| Formula | Space group | System | Theory | Remark | Energy of formation [eV] |
|---|---|---|---|---|---|
| Hf$_2$WCr$_3$ | R$\bar{3}$m | neutral chromium vacancy, pure-element reservoirs, 24-atom supercell | r2SCAN+rVV10 | - | 3.70 |
| Sr$_2$Mg$_2$SiGe | P4mm | neutral nitrogen at an interstitial site, pure-element reservoirs, 24-atom supercell | SevenNet-0 (machine-learned potential) | - | -0.53 |
| Ti$_2$PdCu$_2$ | P4/nmm | neutral titanium-on-palladium antisite, pure-element reservoirs, 40-atom supercell | DFT (PBEsol) | - | 1.92 |
| MgRh$_3$Zn$_2$O$_8$ | R$\bar{3}$m | neutral oxygen vacancy (next to 1 Mg, 2 Rh and 1 Zn), pure-element reservoirs, 28-atom supercell | SevenNet-l3i5 (machine-learned potential) | - | 3.19 |
| Ca$_2$Au$_2$AsSb | P3m1 | neutral gold-on-arsenic antisite, pure-element reservoirs, 24-atom supercell | r2SCAN meta-GGA | - | 0.69 |
| LaOs4As12 | Im-3 | neutral As vacancy, 34-atom cell, from the pure elements | r2SCAN meta-GGA | - | 3.06 |
| InGa$_2$P$_2$Sb | Cm | neutral phosphorus vacancy (next to 2 Ga and 2 In), pure-element reservoirs, 36-atom supercell | DFT (PBEsol) | doubtful | 2.46 |
| Ni$_6$In$_2$SnSb | Pmm2 | neutral indium vacancy (site 1 of 2), pure-element reservoirs, 30-atom supercell | OFR2 | doubtful: it includes the strain energy of another functional's geometry | 2.98 |
| Cd$_5$ZnSeTe$_5$ | Cm | neutral native selenium interstitial, pure-element reservoirs, 36-atom supercell | r2SCAN+D3(BJ) | - | 0.50 |
| Hg$_2$Zn$_4$S$_3$Se$_3$ | P1 | neutral mercury vacancy (next to 4 S), pure-element reservoirs, 24-atom supercell | HSE06 hybrid DFT | doubtful: it includes the strain energy of another functional's geometry | 3.50 |
| V$_2$Pt$_3$Se$_5$Te$_5$ | P1 | neutral native tellurium interstitial, pure-element reservoirs, 30-atom supercell | HSE06+D3(BJ) | doubtful: it includes the strain energy of another functional's geometry | 1.97 |
| In2TaNbN4 | P-6m2 | neutral C interstitial, 32-atom cell, from the pure elements | DFT (PBEsol) | - | 3.73 |